(101) surface of α-cristobalite SiO2 with 4.9 Q³ silanols/nm², band of the torsion of OH bonded to Hf (the lower in wavenumber of 2 such; one mode per cell) at the reacting site before the step O-Hf(C5H5)(OH)2* + H2O → O-Hf(OH)3* + CpH (earlier: HfCp(NMe2)3 binds at O-H and loses NMe2 as HNMe2, then H2O replaces the grafted group's NMe2 with OH, releasing HNMe2 (twice)), cell area 1.6 nm²; r2SCAN+rVV10 (remark: not checked against measurements; less sure, as it couples to atoms that were held); IIR per cell (E ⊥ surface): 40 km/mol
indium gallium oxide (amorphous, 2 In per 1 Ga), O atom (neighbours Ga at 1.97 Å (which has 6 O), In at 2.06 Å (5 O), In at 2.22 Å (6 O), Ga at 2.30 Å (5 O); 2.05 Å from the defect) at an O vacancy (charge +2; the missing O was bonded to 2 In and 1 Ga; nearest metals In at 2.2 Å, In at 2.2 Å, Ga at 2.9 Å, In at 3.1 Å and Ga at 3.2 Å), 1 eV broadening, energies calibrated against the measured ZnO peak; r2SCAN with half a core hole (remark: not checked against measurements; a learned potential made the glass); O K-edge XAS peak cross-section (1st of 3 peaks): 0.98 Mb; peak absorption cross section at the oxygen K edge (2nd peak out of 3): 0.72 Mb; O K-edge XAS peak height (absolute cross section, 3rd of 3 peaks): 0.91 Mb
H-terminated Si(100)-(2×1) (one H per dimer atom), band of the C-C stretch of CH3 bonded to C (mixed with the rock of CH3 bonded to C; the 2nd highest in wavenumber of 3 such; one mode per cell) at the reacting site after the step Si-H* + Mo(NtBu)2(NMe2)2 → Si-Mo(NtBu)2(NMe2)* + HNMe2, cell area 1.2 nm²; DFT-PBEsol (remark: the product may have lower forms); ν̃_harm: 895 cm^-1
a-InGaZnO4, reaction Zn-O + CH3OH → Zn-OCH3 + H-O of one molecule with one Zn-O bond, for cleavage of an individual 1.97 Å Zn–O bond chosen for a low-lying transition state, target Zn bearing 4 O, departing O shared by 2 Zn and 2 In at 84°, 113° and 166° to that bond; PBE0-D3(BJ) on r2SCAN+rVV10 geometries (remark: not checked against measurements; a learned potential made the glass; other bonds change too; the search is unsure in glasses with a metal); insertion energy of the intact molecule from the gas phase to a site beside the bond in the empty glass: 0.93 eV